Simulation summary

Crystal  Symmetry  Functional  Formation energy [eV atom⁻¹]
PdSnF6  R-3m  PBEsol  -1.66